Calculated properties

1. Ru4SnTa2Zn [R-3m]: HSE06, harmonic ZPE (HSE06) 33.9 meV/atom, HSE06 frequency of the lowest cell-doubling zone-boundary mode (imaginary modes shown as negative) 68 cm-1, maximum phonon frequency (HSE06) 259 cm-1, HSE06-calculated single-axis √⟨u²⟩ of Sn at T = 0 K 0.0296 angstrom, average Sn force constant calculated with the HSE06 hybrid functional 249 N/m, HSE06-calculated single-axis √⟨u²⟩ of Sn at T = 298 K 0.053 angstrom